First-principles data

AlIn3P2As2 in Amm2 / PBEsol / calculated Eg 0.50 eV
strontium aluminum silicide (SrAlSi2) in P-3m1 / MS2 (remark: doubtful: it includes the strain energy of another functional's geometry) / enthalpy of formation -0.31 eV atom⁻¹
BaAuIn2Si in I4mm / HSEsol / mean density of states in a window of roughly ±0.2 eV centred on EF 0.252 states/eV per atom
Ir-Cu-Al compound IrCu2Al in F-43m / PBEsol (remark: without LO-TO splitting) / highest optical phonon frequency at Γ 313 cm-1
Al4Ca2SeS7 in Pm / r2SCAN / average distance from Se to its 2 nearest neighbors 2.386 Å / average distance from S to its 2 nearest neighbors 2.264 Å
ordered Hg0.2Zn0.8S in I-4 / r2SCAN / mean high-frequency relative permittivity 5.964 / directionally averaged long-wavelength refractive index 2.442
tantalum aluminum gallium germanide (Ta8AlGaGe2) in P422 / r2SCAN+SOC / mean density of states in a window of roughly ±0.4 eV centred on EF 0.522 states/eV per atom
V-Cu compound VCu in P4/mmm, at the lattice parameters of VPt / PBEsol / softest optical mode frequency at q = 0 (negative if unstable) 175.5 cm-1
ordered Mo0.75W0.25O3 in Cm / DD-r2SCANH / calculated Eg 2.92 eV
CaNiPt2Al2 in Cmmm / MACE-MPA-0 (machine-learned potential) / polycrystalline shear modulus in the Voigt-Reuss-Hill approximation 61.08 GPa / E_VRH 155.4 GPa / frequency of the highest optical mode at Γ in the computed cell 333.8 cm-1 / mixing energy relative to CaNi3Al2 and CaPt3Al2 in the P6/mmm structure -49.39 meV/atom / ν (Hill average) 0.272 / speed of sound (longitudinal, polycrystalline) 4.700 km s⁻¹
Ba2Ga2TaNbO10 in P-1 / MACE-MPA-0 (machine-learned potential) / enthalpy of formation -2.74 eV atom⁻¹
CaMg2Au3 in P4/mmm / PBEsol (remark: without LO-TO splitting) / highest optical phonon frequency at Γ 251 cm-1
Ce3GaN in Pm-3m / MACE-MPA-0 (machine-learned potential) / volume per atom 22.5 Å³/atom
NiAs-type ScTe in P63/mmc, uniaxial [1-100] strain of -2% / r2SCAN / volume per atom 25.4 Å³/atom
lanthanum gold zinc boride (LaAu2Zn2B) in P4/mmm / PBEsol / softest optical mode frequency at q = 0 (negative if unstable) -68.75 cm-1
Ti3Mo2WB6 in C2 / r2SCAN / volume per atom 10.3 Å³/atom
LaFBr2 in P63/mmc, uniaxial strain ∥ [11-20]: +1.5%, transverse dimensions constant / PET-MAD-S 1.6+D3(BJ) (machine-learned potential) (remark: without LO-TO splitting) / highest optical phonon frequency at Γ 295 cm-1
NbCoSi in F-43m / LDA / calculated Eg (direct) 1.115 eV
In7P2AsSb4 in R3m / PET-OMAD-S (machine-learned potential) / c44 17.93 GPa / ν (Hill average) 0.306 / Vickers hardness predicted by an empirical model 3.139 GPa / speed of sound (longitudinal, polycrystalline) 3.681 km s⁻¹ / isotropic aggregate VS 1.948 km s⁻¹ / elastic Debye temperature θD 206.6 K
LiYS2 in I41/amd / SCAN+rVV10 / enthalpy of formation -2.19 eV atom⁻¹
LuSbSe in I4/mmm / PBEsol / volume per atom 23.7 Å³/atom
MgPb2SSe2 in Imm2, uniaxial [100] strain of +0.75% / TM / volume per atom 25.1 Å³/atom
hexagonal ZnS, uniaxial [1-100] strain of -1.5% / PBEsol / strain-induced change in total energy 1.503 meV/atom / longitudinal stress in uniaxial tension (+) or compression (−) -1.395 GPa
VTaAsP in Imm2 / PBEsol / K0 190 GPa
copper indium aluminum sulfide (Cu2InAlS4) in I-42m, uniaxial [001] strain of -3% / HSE06 / average transverse strain 1.088 %
Mg-Sc-Ni compound MgScNi in I4mm / r2SCAN / mean density of states in a window of roughly ±0.2 eV centred on EF 0.574 states/eV per atom / ⟨vF⟩ 4.771 10⁵ m/s / ħω_p (directional average) 4.695 eV / intraband plasma frequency ωp (E ∥ ab) 4.533 eV / c-axis Drude plasma frequency 5.003 eV / product of resistivity and electron mean free path, averaged over directions 12.69 10⁻¹⁶ Ω m²
LuInTa2O8 in Cm / LC-ωPBE / calculated Eg 11.18 eV
Ti-Hf-V-In compound Ti6HfV2In3 in Cmmm / PBEsol+DMFT / maximum dynamically screened moment of a d shell in the paramagnetic state 0.545 μ_B / largest instantaneous d-shell magnetic moment 1.955 μ_B / quasiparticle mass renormalisation 1.276
GdFe2 in F-43m / PBEsol (remark: without LO-TO splitting) / highest optical phonon frequency at Γ 266 cm-1
Ru3Al5 in I4mm / PBEsol / K0 169 GPa
Au4K4Se3S in Pm / r2SCAN / enthalpy of formation -0.85 eV atom⁻¹
Ag-Cu-In compound AgCu2In in Ama2 / PBEsol / softest optical mode frequency at q = 0 (negative if unstable) 60.89 cm-1 / EPC constant λ 0.334 / average distance an electron travels between collisions at 300 K 14.36 nm